First-principles data

With r2SCAN shifted to the HSE06 gap, we obtain for orthorhombic AgS3SrY [Cmcm] a long-wavelength refractive index of 2.41, an ε_inf of 5.79, a n(589 nm) of 2.54, a long-wavelength Δn of 0.047, an optical anisotropy Δn (589 nm) of 0.055 and an Abbe number of 13.

With DFT (r2SCAN), we obtain for Pd2PtAu [R3m] an ε_2^inter(3 eV) of 10 and an ε_2^inter(5 eV) of 4.6.

With DFT (r2SCAN), we obtain for monoclinic PdSe4Y5 [C2/m] a reflectance dip wavelength of 400 nm and a R at the reflectance dip of 17 %.

With r2SCAN+rVV10, we obtain for triclinic F16H4Sb2Zn [P-1] a CBM effective mass of 0.82 m_0.

With DFT (r2SCAN), we obtain for orthorhombic Eu2In [Pnma] a DOS(E_F) of 1.43 per eV per atom.

Calculations on trigonal Be2H8MgPu [P-3] with DFT (r2SCAN) yield a minimum Be–H interatomic distance of 1.42 Å, a minimum Mg–H interatomic distance of 1.91 Å and a minimum Pu–H interatomic distance of 2.47 Å.

Calculations on monoclinic NaRb3S6Th2 [C2/m] with r2SCAN+rVV10 shifted to the HSE06 gap yield an index of refraction at 589 nm for light polarized perpendicular to the ab-plane of 2.13, a RI at 589 nm (along b) of 2.22 and a n_a(589 nm) of 2.22.

With DFT (r2SCAN), we obtain for orthorhombic CuTi6Zn5 [Cmmm] a minimum Ti–Cu interatomic distance of 2.67 Å and a minimum Ti–Zn interatomic distance of 2.69 Å.

Calculations on Ca3Mg2Zn2 [C2/m] with DFT (r2SCAN) yield a lightness in the CIE L*a*b* color space of 90, an a* of 1, a CIELAB b* (+ yellow, − blue) of 6 and a CIE 1976 a,b chroma of 6.

Calculations on tetragonal AuCaCuGe2 [I-4m2] with DFT (r2SCAN) yield an elastic constant C11 of 143 GPa, an elastic constant C12 of 33.2 GPa, an elastic constant C13 of 71.1 GPa, an elastic constant C33 of 154 GPa, an elastic constant C44 of 27.1 GPa and an elastic constant C66 of 18.5 GPa.

With DFT (r2SCAN), we obtain for monoclinic As3C3Ti4Zr2 [C2/c] a ρλ along the worst axis of 14.5 ×10⁻¹⁶ Ω m².

With r2SCAN+rVV10 shifted to the HSE06 gap, we obtain for monoclinic Cl6IrTl [C2] an index of refraction at 589 nm for light polarized perpendicular to the ab-plane of 2.14, a RI at 589 nm (along b) of 2.80 and a n_a(589 nm) of 2.95.